Calculated properties

- nickel monoboride (Cmcm), (001) slab, t_film = 7.4 Å: GGA-PBE DOS near EF (about ±0.2 eV) 0.332 states/eV per atom
- ordered W0.5Mo0.5Si2 (Cmme), (110) slab, t_film = 3.9 Å: GGA-PBEsol DOS near EF (about ±0.2 eV) 0.521 states/eV per atom
- PdNiGe2 (P21/m), (010) slab, t_film = 5.2 Å: GGA-PBEsol (remark: doubtful) DOS near EF (about ±0.2 eV) 0.425 states/eV per atom
- Co2Ni3 (Immm), (001) slab, t_film = 6.1 Å: LDA DOS near EF (about ±0.2 eV) 1.255 states/eV per atom, spin polarisation in the vicinity of the Fermi level -75.29 %, maximum atom-resolved spin moment 1.844 μ_B
- CoZn (P-6m2), (11-20) slab, t_film = 5.1 Å: GGA-PBEsol DOS near EF (about ±0.2 eV) 0.930 states/eV per atom, spin polarisation in the vicinity of the Fermi level -60.29 %, maximum atom-resolved spin moment 1.593 μ_B
- MoFe2B4 (Immm), (001) slab, t_film = 6.3 Å: GGA-PBE DOS near EF (about ±0.2 eV) 0.525 states/eV per atom, spin polarisation in the vicinity of the Fermi level -30.28 %, maximum atom-resolved spin moment 1.673 μ_B
- vanadium(IV) sulfide (R-3m), freestanding sheet, 1 layer thick: PBE+D3(BJ) DOS near EF (about ±0.2 eV) 0.784 states/eV per atom
- TiZrTe4 (P2/m), sheet, 1 layer: revPBE (remark: doubtful: the k-mesh, or the interpolation on it, may be too coarse) DOS near EF (about ±0.2 eV) 0.294 states/eV per atom
- dimagnesium plumbide (P-3m1), (10-10) slab, t_film = 14.7 Å: r²SCAN DOS near EF (about ±0.2 eV) 0.448 states/eV per atom
- ThCd2 (P6/mmm), (11-20) slab, t_film = 7.5 Å: r²SCAN DOS near EF (about ±0.2 eV) 1.108 states/eV per atom
- CoFe (P21/m), (010) slab, t_film = 4.0 Å: GGA-PBE DOS near EF (about ±0.2 eV) 0.948 states/eV per atom, spin polarisation in the vicinity of the Fermi level -67.07 %, maximum atom-resolved spin moment 2.765 μ_B
- CoPtCu (P3m1), (11-20) slab, t_film = 4.0 Å: r²SCAN DOS near EF (about ±0.2 eV) 0.772 states/eV per atom, spin polarisation in the vicinity of the Fermi level -52.85 %, maximum atom-resolved spin moment 2.126 μ_B
- PdAu (P2/m): GGA-PBEsol (remark: doubtful) DOS near EF (about ±0.2 eV) 0.707 states/eV per atom
- rhodium(IV) oxide (P42/mnm): GGA-PBE DOS near EF (about ±0.2 eV) 0.617 states/eV per atom
- VNbC2 (R-3m), (10-10) slab, t_film = 5.3 Å: BLYP DOS near EF (about ±0.2 eV) 0.504 states/eV per atom
- RuGe2 (Fm-3m), (111) surface, 16.9 Å film: GGA-PBEsol DOS near EF (about ±0.2 eV) 0.719 states/eV per atom
- TiCoSi (Pnma), (001) surface, 13.8 Å film: GGA-PBE DOS near EF (about ±0.2 eV) 1.069 states/eV per atom
- GaSb (P4/mmm), (110) surface, 5.8 Å film: GGA-PBE (remark: doubtful) DOS near EF (about ±0.2 eV) 0.353 states/eV per atom
- GeIn2Te4 (R3m): r2SCAN+rVV10 DOS near EF (about ±0.2 eV) 0.214 states/eV per atom
- Ga13C2 (R-3m), (11-20) slab, t_film = 7.6 Å: r²SCAN DOS near EF (about ±0.2 eV) 0.236 states/eV per atom
- HfTiGeSi3, (100) slab, around 9 Å in thickness, indices relative to the ordered structure's axes: GGA-PBE DOS near EF (about ±0.2 eV) 0.493 states/eV per atom
- Li2AgCd, (100) slab, film thickness ~11 Å, {110}-oriented with respect to the parent cubic axes, Au in place of the outermost Ag: GGA-PBE (remark: doubtful) DOS near EF (about ±0.2 eV) 0.385 states/eV per atom
- LaGaAl, (100) slab, film thickness ~13 Å, plane indexed on the ordered lattice, Zn replacing the outermost Al atoms: vdW-DF-C09 DOS near EF (about ±0.2 eV) 0.911 states/eV per atom
- PtGe2 (Pnnm): GGA-PBE DOS near EF (about ±0.2 eV) 0.372 states/eV per atom